{"compound": "antipolar o-Hf0.5Zr0.5O2 (Pbca) with Ce substituted at 12.5% of the cation sites", "system": "polar-phase (111) in-plane lattice, ε∥ = +2%, this phase in its lowest-energy epitaxial orientation, single quasirandom Hf14Zr14Ce4O64 supercell", "method": "r2SCAN+rVV10", "mean Bader charge on Ce atoms [e]": 2.41, "mean Bader charge on Hf atoms [e]": 2.73, "mean Bader charge on Zr atoms [e]": 2.69, "mean Bader charge on O atoms [e]": -1.34}